Relaxed structures from a DFT study of CH2C(O)CHCO adsorbed on Rh(100)

They can include metastable forms and reference structures, such as a clean host or a free molecule. Learned potentials proposed many of the starting structures, and made any amorphous part.

A slab (C4H3O2Rh80), relaxed in rev-vdW-DF2 with the first 48 atoms held:
89
Lattice="10.7803 0 0 0 10.7803 0 0 0 22.5" pbc="T T F"
Rh 0 0 6
Rh 2.695 0 6
Rh 5.39 0 6
Rh 8.085 0 6
Rh 0 2.695 6
Rh 2.695 2.695 6
Rh 5.39 2.695 6
Rh 8.085 2.695 6
Rh 0 5.39 6
Rh 2.695 5.39 6
Rh 5.39 5.39 6
Rh 8.085 5.39 6
Rh 0 8.085 6
Rh 2.695 8.085 6
Rh 5.39 8.085 6
Rh 8.085 8.085 6
Rh 1.347 1.347 7.906
Rh 4.043 1.347 7.906
Rh 6.738 1.347 7.906
Rh 9.433 1.347 7.906
Rh 1.347 4.043 7.906
Rh 4.043 4.043 7.906
Rh 6.738 4.043 7.906
Rh 9.433 4.043 7.906
Rh 1.347 6.738 7.906
Rh 4.043 6.738 7.906
Rh 6.738 6.738 7.906
Rh 9.433 6.738 7.906
Rh 1.347 9.433 7.906
Rh 4.043 9.433 7.906
Rh 6.738 9.433 7.906
Rh 9.433 9.433 7.906
Rh 0 0 9.811
Rh 2.695 0 9.811
Rh 5.39 0 9.811
Rh 8.085 0 9.811
Rh 0 2.695 9.811
Rh 2.695 2.695 9.811
Rh 5.39 2.695 9.811
Rh 8.085 2.695 9.811
Rh 0 5.39 9.811
Rh 2.695 5.39 9.811
Rh 5.39 5.39 9.811
Rh 8.085 5.39 9.811
Rh 0 8.085 9.811
Rh 2.695 8.085 9.811
Rh 5.39 8.085 9.811
Rh 8.085 8.085 9.811
Rh 4.04 1.334 11.726
Rh 9.429 1.347 11.718
Rh 1.358 1.358 11.739
Rh 6.727 1.365 11.736
Rh 1.35 4.048 11.724
Rh 4.048 4.035 11.736
Rh 9.426 4.042 11.722
Rh 6.721 4.06 11.748
Rh 1.36 6.734 11.742
Rh 4.051 6.733 11.748
Rh 6.741 6.734 11.734
Rh 9.436 6.738 11.725
Rh 1.354 9.42 11.733
Rh 4.038 9.418 11.728
Rh 6.73 9.419 11.724
Rh 9.434 9.436 11.716
Rh 10.76 2.691 13.546
Rh 10.759 5.387 13.545
Rh 8.106 8.092 13.541
Rh 10.771 8.088 13.55
Rh 2.688 10.768 13.543
Rh 5.397 10.769 13.536
Rh 8.09 10.777 13.549
Rh 10.774 10.779 13.548
Rh 2.63 2.646 13.598
Rh 5.444 2.624 13.611
Rh 8.101 2.691 13.551
Rh 2.611 5.371 13.646
Rh 8.098 5.392 13.552
Rh 5.426 8.174 13.594
Rh 2.667 8.106 13.669
Rh 5.436 5.295 13.758
C 4.069 4.487 14.976
O 4.021 3.182 15.173
O 5.058 6.909 15.193
C 3.764 6.819 15.552
C 3.276 5.462 15.684
C 3.003 8.005 15.794
H 3.566 8.897 16.08
H 2.042 7.873 16.299
H 2.507 5.19 16.413

A slab (C4H3O2Rh80), relaxed in rev-vdW-DF2 with the first 48 atoms held:
89
Lattice="10.7803 0 0 0 10.7803 0 0 0 22.5" pbc="T T F"
Rh 0 0 6
Rh 2.695 0 6
Rh 5.39 0 6
Rh 8.085 0 6
Rh 0 2.695 6
Rh 2.695 2.695 6
Rh 5.39 2.695 6
Rh 8.085 2.695 6
Rh 0 5.39 6
Rh 2.695 5.39 6
Rh 5.39 5.39 6
Rh 8.085 5.39 6
Rh 0 8.085 6
Rh 2.695 8.085 6
Rh 5.39 8.085 6
Rh 8.085 8.085 6
Rh 1.347 1.347 7.906
Rh 4.043 1.347 7.906
Rh 6.738 1.347 7.906
Rh 9.433 1.347 7.906
Rh 1.347 4.043 7.906
Rh 4.043 4.043 7.906
Rh 6.738 4.043 7.906
Rh 9.433 4.043 7.906
Rh 1.347 6.738 7.906
Rh 4.043 6.738 7.906
Rh 6.738 6.738 7.906
Rh 9.433 6.738 7.906
Rh 1.347 9.433 7.906
Rh 4.043 9.433 7.906
Rh 6.738 9.433 7.906
Rh 9.433 9.433 7.906
Rh 0 0 9.811
Rh 2.695 0 9.811
Rh 5.39 0 9.811
Rh 8.085 0 9.811
Rh 0 2.695 9.811
Rh 2.695 2.695 9.811
Rh 5.39 2.695 9.811
Rh 8.085 2.695 9.811
Rh 0 5.39 9.811
Rh 2.695 5.39 9.811
Rh 5.39 5.39 9.811
Rh 8.085 5.39 9.811
Rh 0 8.085 9.811
Rh 2.695 8.085 9.811
Rh 5.39 8.085 9.811
Rh 8.085 8.085 9.811
Rh 9.428 1.344 11.722
Rh 1.352 1.351 11.74
Rh 6.725 1.35 11.739
Rh 1.353 4.029 11.736
Rh 4.047 4.042 11.731
Rh 6.745 4.038 11.719
Rh 9.431 4.041 11.726
Rh 1.345 6.729 11.726
Rh 6.749 6.744 11.71
Rh 9.435 6.739 11.723
Rh 4.044 6.754 11.721
Rh 9.429 9.431 11.723
Rh 4.04 9.451 11.739
Rh 4.03 1.377 11.768
Rh 1.363 9.412 11.753
Rh 6.718 9.42 11.752
Rh 8.081 2.696 13.549
Rh 10.747 2.688 13.548
Rh 8.085 5.391 13.546
Rh 10.762 5.387 13.546
Rh 5.396 0.02 13.559
Rh 8.086 0.002 13.553
Rh 5.41 2.735 13.624
Rh 2.626 5.386 13.615
Rh 5.431 5.444 13.592
Rh 2.662 8.089 13.618
Rh 5.431 8.121 13.621
Rh 8.096 8.083 13.552
Rh 10.767 8.081 13.554
Rh 2.686 10.772 13.555
Rh 10.772 10.775 13.552
Rh 2.646 2.672 13.675
C 4.152 6.077 14.972
O 4.079 7.391 15.178
C 3.67 3.657 15.641
C 3.315 5.102 15.621
C 5.051 3.187 15.668
O 2.697 2.8 15.756
H 5.789 3.906 16.039
H 5.138 2.187 16.117
H 2.541 5.412 16.335
